{"formula": "m-zirconium(IV) oxide", "case": "V_{O}–Hᵢ pair, charge +1, at a 3-fold site of O, C1 symmetry, local vibrational mode: the 2nd highest of 2", "xc": "r2SCAN meta-GGA", "remark": "the H fills the vacancy", "harm. freq. [cm⁻¹]": 1085}
{"formula": "the reaction NH3* → NH2* + H* on Mo/N-terminated β-Mo2N(001)", "xc": "harmonic transition-state theory on RPBE//rev-vdW-DF2", "remark": "the program warned about an electronic state", "base-10 logarithm of the forward reaction rate constant in s⁻¹ at 200 °C": 1.5, "base-10 logarithm of the forward reaction rate constant in s⁻¹ at 300 °C": 3.4, "base-10 logarithm of the forward reaction rate constant in s⁻¹ at 400 °C": 4.8}
{"formula": "hexagonal SiC (carborundum)", "sg": "P6₃mc, No. 186", "case": "4H, uniaxial tensile stress along [10-11]", "xc": "DFT (PBEsol)", "true stress σ at a tensile strain of 1% [GPa]": 4.32, "true stress σ at a tensile strain of 2.5% [GPa]": 10.6, "true stress σ at a tensile strain of 5% [GPa]": 20.2, "true stress σ at a tensile strain of 7.5% [GPa]": 28.9, "true stress σ at a tensile strain of 10% [GPa]": 36.3, "true stress σ at a tensile strain of 12.5% [GPa]": 42.6}
{"formula": "amorphous InGaZnO_x (In/Ga/Zn molar ratio 5/1/6)", "case": "O atom (bonded to 3 In and 1 Ga; 3.44 Å from the defect) at an O vacancy (charge 0; the missing O was bonded to 1 In, 1 Ga and 2 Zn; nearest metals Ga at 1.7 Å, In at 1.8 Å, Zn at 1.9 Å, Zn at 2.8 Å and Zn at 2.9 Å)", "xc": "r2SCAN meta-GGA", "remark": "not checked against measurements; a learned potential made the glass; with the core hole its sign may differ", "O 1s BE shift (initial state only) vs. mean O BE of the defect-free film [eV]": -0.16, "change in the atom's initial-state O 1s binding energy on introducing the defect [eV]": -0.24}
{"formula": "the gas-phase ligand exchange TiBr4 + Al(C2H5)3 → Ti(C2H5)Br3 + Al(C2H5)2Br", "xc": "PW6B95-D3(BJ)//ωB97X-D3(BJ)", "remark": "not checked against measurements", "ΔH of reaction at 298 K [kJ/mol]": -29.1}
{"formula": "AlMe2Cl adsorbed on amorphous Al2O3 with 7.2 F per nm²", "case": "adsorbed without dissociation, 0.90/nm²", "xc": "ωB97M-V//r2SCAN+rVV10", "remark": "not checked against measurements; one small patch, and a learned potential made the glass; the surface is metastable, as it has a lower form; a bond of the surface opens", "Ead with ½ E([AlMe2Cl]2) as the gas-phase reference [eV]": -1.28}
{"formula": "H-covered Si(001)-2×1 with rebonded SB steps", "case": "reaction SiHCl(g) + H* → SiH2Cl* (insertion in a surface bond) at a surface Si atom that is rebonded to a step, 4.73 nm² surface cell", "xc": "r2SCAN+rVV10", "remark": "other bonds change too; the product isn't quite the equation's", "zero-point vibrational contribution to the energy of reaction, with the separated reactants as the zero of energy and the product as the final state [eV]": 0.06}
{"formula": "amorphous InGaZnO₄ (a-InGaZnO₄)", "case": "In atom (neighbours O at 2.04, 2.13, 2.19, 2.20 and 2.24 Å; nearest metal Ga at 3.13 Å; 2.39 Å from the defect) at an O vacancy (charge +1; the missing O was bonded to 1 In, 1 Ga and 2 Zn; nearest metals Ga at 1.9 Å, Zn at 2.3 Å, In at 2.4 Å, Zn at 2.4 Å and In at 3.6 Å)", "xc": "HSE06 on r2SCAN geometries", "remark": "not checked against measurements; a learned potential made the glass; it may ionize in a larger cell; this method's Ga and In couplings were 30 to 70% too small in two measured radicals; the isotropic part lacks core polarization; this form is never the stable one in HSE06", "A_iso(¹¹⁵In) [MHz]": 177, "¹¹⁵In hyperfine coupling tensor principal component (smallest in magnitude) [MHz]": 170, "¹¹⁵In A-tensor principal value (middle by absolute value) [MHz]": 170, "¹¹⁵In HFCC (largest-magnitude principal component) [MHz]": 192}